First-principles data

When Al3N2P [P3m1] is calculated with PBEsol, the energy of formation is -0.87 eV/atom. We ran r²SCAN on scheelite-type CaMoO4 (remark: doubtful: it includes the strain energy of another functional's geometry) and found that its energy of formation is -2.79 eV/atom. In experiments on it, the formation enthalpy is -369.5 kcal/mol (298 K). When ordered Sc0.5Al0.5N [#129] is calculated with vdW-DF (remark: doubtful: it includes the strain energy of another functional's geometry), the energy of formation is -1.72 eV/atom. We ran PW91 on AlZrC2 [R-3m] and found that its energy of formation is -0.15 eV/atom. We ran r²SCAN on Ru4Al3Si [#229] (remark: doubtful: it includes the strain energy of another functional's geometry) and found that its energy of formation is -0.75 eV/atom. When TiTaCu2 [#225] is calculated with PBE (remark: doubtful: it includes the strain energy of another functional's geometry), the energy of formation is 0.08 eV/atom. When LaPd2Ga2 [#139] is calculated with PET-OMAD-S (machine-learned potential) (remark: doubtful: it relaxed to a cell whose proportions differ from the given one's by over 8%), the energy of formation is -0.79 eV/atom. When ZrPd2 [#139] is calculated with PET-OMAD-S (machine-learned potential), the energy of formation is -0.77 eV/atom. We ran PET-OMat-S (machine-learned potential) on YAuGa [P63/mmc] and found that its energy of formation is -0.81 eV/atom. We ran PBEsol+D3(BJ) on GePbC2 [#115] and found that its energy of formation is 0.97 eV/atom. When La3ScN [#221] is calculated with r²SCAN, the energy of formation is -0.60 eV/atom. When NaAsCO [#160] is calculated with r²SCAN, the energy of formation is -0.47 eV/atom. When ZrTiC [#160] is calculated with PBE, the energy of formation is -0.65 eV/atom. When ordered Hf0.5Ti0.5C [#123] is calculated with r²SCAN, the energy of formation is -1.03 eV/atom. When rock-salt CaTe [#225] is calculated with r²SCAN, the energy of formation is -1.91 eV/atom. In the lab, it shows a formation enthalpy of -263.6 kJ/mol (B1, 298.15 K). When MoRuN [#129] is calculated with PET-OMat-S (machine-learned potential), the energy of formation is -0.14 eV/atom. When Hf3ScN4 [#221] is calculated with SCAN (remark: doubtful: it includes the strain energy of another functional's geometry), the energy of formation is -2.08 eV/atom. When ordered Sn0.5Si0.5O2 [#109] is calculated with PBE, the energy of formation is -1.94 eV/atom. We ran PBE on Li2CaPbO4 [#121] and found that its energy of formation is -1.83 eV/atom. When Ta2VCN2 [#156] is calculated with PBEsol, the energy of formation is -0.95 eV/atom. When ZrNbC [#160] is calculated with PBE, the energy of formation is -0.58 eV/atom. We ran LDA on ScY2AlN4 [#65] and found that its energy of formation is -1.75 eV/atom. When B8PN7 [#156] is calculated with PET-OMAD-S (machine-learned potential), the energy of formation is -0.95 eV/atom. We ran PBEsol on WMoCV [#156] and found that its energy of formation is 0.18 eV/atom. We ran r²SCAN on TiMoN [#156] and found that its energy of formation is -0.94 eV/atom. When K4CdP2 [#166] is calculated with LAK, the energy of formation is -0.49 eV/atom. When purple plague (AuAl2) [Fm-3m] is calculated with PBE+D3, the energy of formation is -0.45 eV/atom. Measurements on it find a formation enthalpy of -30.2 kcal/mol, or -0.437 eV/atom (298 K). We ran PET-OMAD-S (machine-learned potential) on rock-salt LiI and found that its energy of formation is -1.34 eV/atom. When it is measured, the formation enthalpy is -271.1 kJ/mol (NaCl type, 298 K). When rock-salt HfC is calculated with PW91, the energy of formation is -1.03 eV/atom. In experiments on it, the formation enthalpy is -230.3 kJ/mol (B1, 298 K). When HfRh3 [Pm-3m] is calculated with PBEsol, the energy of formation is -0.76 eV/atom. When TlGaSe2 [#140] is calculated with vdW-DF2, the energy of formation is -0.64 eV/atom. When L12 TiRh3 is calculated with LDA, the energy of formation is -0.65 eV/atom.